First-principles data

crystal & symmetry & case & theory & remark & result \\
\hline
Zr2Nb3CN4 & Cm & neutral Nb-on-Zr antisite (next to 6 N), 30-atom cell & r2SCAN meta-GGA & - & density of electronic states g(E) within roughly 0.4 eV on either side of the Fermi level 0.329 states/eV per atom \\
Si$_{2}$CO$_{6}$ & C222 & - & MACE-MPA-0 (machine-learned potential) & doubtful: the cell and its end members may not have kept one structure & formation energy referenced to the P6222 phases of SiO$_{2}$ and CO$_{2}$ 0.613 meV per atom \\